First-principles data

With DFT (r2SCAN), we obtain for Ni8Zn [I4/mmm, #139] a bulk modulus K of 208 GPa.
Calculations on wadsleyite (dimagnesium silicate) with r2SCAN+rVV10 yield a net magnetic moment μ of 0.00 μ_B/atom.
With r2SCAN+U, we obtain for the (101) surface of Cu2CoTeO6 [I2_12_12_1, #24] a surface energy per unit area of 1.04 J m-2.
With r2SCAN+rVV10, we obtain for Fe3CoGa [R-3m, #166] a net magnetic moment μ of 1.84 μ_B/atom.
Calculations on the (10-1) surface of Zr4Cu2In5 [P2/m, #10] with DFT (r2SCAN) (remark: on (10−1), with the saddle 0.15 eV below the gas) yield an energy barrier for dissociating gaseous H2 on the surface (r²SCAN) of 0 eV.
Calculations on Li24Nb7VO32 [R3m, #160] with DFT (r2SCAN) yield a formation energy from the elements of -2.61 eV/atom.
Calculations on Ag2InTe3 [Cc] with DFT (r2SCAN) yield a bulk modulus K of 43 GPa.
With hybrid DFT (HSE06), we obtain for LaNb3O9 [P2_1/m, #11] a calculated direct band gap of 5.07 eV, a density of 4.86 g/cc and an energy relative to competing phases of 77 meV per atom.
Calculations on MnFe5Al6 [Cmmm] with DFT (r2SCAN) yield a shear modulus μ of 70 GPa and a Young's modulus E of 178 GPa.
With DFT (r2SCAN), we obtain for Ba2ZnN2 [I4/mmm, #139] a bulk modulus K of 58 GPa.
With DFT (r2SCAN), we obtain for the phosphorus interstitial in Ni5B2 [C2/c, #15] (remark: with one B atom pushed out of its site) a volume occupied by a single inserted P atom of 13.8 Å^3.
Calculations on Li5Ni7O12 [C2, #5] with DFT (r2SCAN) yield an average volume per atom of 8.4 Å3/atom.
Calculations on AgScTe2 [P-3m1, #164] with r2SCAN+rVV10 yield an average volume per atom of 26.1 Å3/atom.
Calculations on the (114) surface of MnCo5Ga2 [I4/mmm, #139] with DFT (r2SCAN) yield a workfunction of 4.80 eV.
With DFT (r2SCAN), we obtain for Ba4HfO6 [R-3c, #167] a shear modulus μ of 40 GPa and a Young's modulus E of 103 GPa.
Calculations on the (0001) surface of LiB [R-3m] with r2SCAN+rVV10 yield a surface energy per unit area of 0.26 J m-2.
With DFT (r2SCAN), we obtain for the phosphorus interstitial in BaPtSi2 [Pmmn, #59] a binding energy of an extra phosphorus atom to the host lattice of -1.07 eV, a volume occupied by a single inserted P atom of 22.0 Å^3 and a change in total magnetization of the cell upon insertion of one P atom of 0.00 μ_B.
With r2SCAN+rVV10, we obtain for RhHf6Mo11O48 [Cm, #8] a formation energy from the elements of -2.43 eV/atom.
Calculations on MnCu48Sn15 [Fmm2] with DFT (r2SCAN) yield a formation energy from the elements of 0.03 eV/atom.
With r2SCAN+U, we obtain for ferrous pseudobrookite (FeTi2O5) a formation energy from the elements of -2.86 eV/atom.
Calculations on the (211) surface of B2 LuAu [Pm-3m] with DFT (r2SCAN) yield a workfunction of 3.39 eV.
With DFT (r2SCAN), we obtain for ThRh3As2 [C2/m, #12] a net magnetic moment μ of 0.00 μ_B/atom.
Calculations on Mg4Ag3Al [Im-3m, #229] with DFT (r2SCAN) yield a formation energy from the elements of -0.14 eV/atom.
With the study of doping limits (r2SCAN+rVV10, against HSE06's band edges), we obtain for Y4Al2O9 [P21/c] an n-type doping limit below the CBM of 0.67 eV and an E_F − E_V at the p-type doping limit of 1.28 eV.